First-principles data

NbS₂BrCl (space group P-1, No. 2); HSE06; computed direct gap Eg^dir: 2.43 eV